Calculated properties

PBEsol predicts that Be2YN2Cl (P-6m2) (under biaxial strain of +0.8% in the (0001) plane) (remark: doubtful) has a hole effective mass (harmonic mean over directions) of 1.277 m_0.
AM05 gives MgZnO2 (R3m) (remark: doubtful) a hole effective mass (harmonic mean over directions) of 0.715 m_0.
PBE predicts that InBN2 (R3m) has a hole effective mass (harmonic mean over directions) of 0.309 m_0.
r²SCAN gives a freestanding sheet of PtZrTiS6 (constrained to the HfZrTiS6 lattice) a hole effective mass (harmonic mean over directions) of 0.501 m_0.
PBEsol predicts that W3MoTe8 (P-6m2) (uniaxial [11-20] strain of +1.2%) (remark: doubtful) has a hole effective mass (harmonic mean over directions) of 1.371 m_0.
revPBE gives Pb6S5Se (P-3m1) ((0001) in-plane biaxial strain of +4.5%, no out-of-plane cell relaxation) a hole effective mass (harmonic mean over directions) of 0.200 m_0.
LDA predicts that GeSiN2O (P2_1) ((001) in-plane biaxial strain of +2.4%, no out-of-plane cell relaxation) has a hole effective mass (harmonic mean over directions) of 3.323 m_0, a strain energy Es of 12.38 meV atom⁻¹ and an average in-plane stress (σxx + σyy)/2 (tensile > 0) of 6.736 GPa.
PBE gives LuYTa2O8 (P2) a hole effective mass (harmonic mean over directions) of 1.931 m_0.